Simulation summary

Compound, Functional, Remark, Activation barrier from the separately adsorbed reactants [eV]
CH3C(O)NCH2* + O* -> CH3C(O)NCH* + OH* on Ru (0001), r²SCAN+rVV10//rev-vdW-DF2, the same calculation in rev-vdW-DF2 missed its lab check, 1.71